Formula	Space group	Theory	Result	experimental value
θ-TaN	P-6m2	DFT-PBEsol	formation energy -1.36 eV per atom	TaN (phase not stated): formation enthalpy = -58.2 kcal/mol, or -1.26 eV/atom (298 K)
Al5P2As3	Cm	PET-OMAD-S (machine-learned potential)	G_H 37.92 GPa; Young's modulus (Voigt–Reuss–Hill average) 97.12 GPa; Poisson's ratio (Hill) 0.280; Vickers hardness predicted by an empirical model 5.726 GPa; polycrystalline longitudinal sound velocity 6.230 km s⁻¹; transverse elastic wave velocity in the polycrystal 3.441 km s⁻¹	-